Formula; Symmetry; System; Functional; Remark; Result; experimental value
Mn2PI; No. 166; -; DFT-PBE; -; average volume per atom 20.2 A^3/atom; -
WMoS4 (tungsten molybdenum sulfide); No. 160; (0001) in-plane biaxial strain of -1.2%; GFN1-xTB (tight binding); doubtful: it relaxed to a cell whose proportions differ from the given one's by over 8%; average volume per atom 16.8 A^3/atom; -
Ca3Ag3P2As; No. 174; -; PET-OMat-S (machine-learned potential); -; ΔEf -0.76 eV per atom; -
Tl3PBr6; No. 225; 1 GPa; PET-OMat-S (machine-learned potential); -; average volume per atom 34.4 A^3/atom; -
NbTaC2; P4/mmm; -; DFT-PBE; -; "DOS within ~0.2 eV of EF 0.345 states/eV per atom; average vF 8.487 10⁵ m/s; isotropic shear modulus μ (Hill approximation) 229.5 GPa; aggregate Young's modulus Y (VRH) 553.4 GPa; single-crystal elastic constant C11 601.7 GPa; single-crystal elastic constant C12 226.6 GPa"; -
ferroelectric LiNbO3; No. 161; -; DFT-PBE; -; "theoretical density 4.518 g cm⁻³; mean NN distance 1.924 angstrom; lattice constant a 5.185 angstrom; lattice parameter c 14.00 angstrom; shortest Nb nearest-neighbor distance 1.885 angstrom"; density = 4.64 g/cm³ (trigonal, X-ray density), a = 5.148, c = 13.863 Å (trigonal, 298 K)
cubic CsO4Cl; -; -0.5% uniaxial strain parallel to [110]; DFT-PBE; -; "lowest ω_opt(Γ) (< 0 if imaginary) 15.53 cm^-1; average electronic part of the relative permittivity 2.092; mean long-wavelength refractive index 1.446"; unstrained CsO4Cl (Pnma): refractive index = 1.479 (at 589 nm)
VNiSi (vanadium nickel silicide); No. 216; -; DFT-r2SCAN; -; "DOS within ~0.2 eV of EF 1.108 states/eV per atom; average vF 1.515 10⁵ m/s; near-EF spin polarization 95.80 %; isotropic shear modulus μ (Hill approximation) 64.07 GPa; aggregate Young's modulus Y (VRH) 172.9 GPa; single-crystal elastic constant C11 261.9 GPa"; -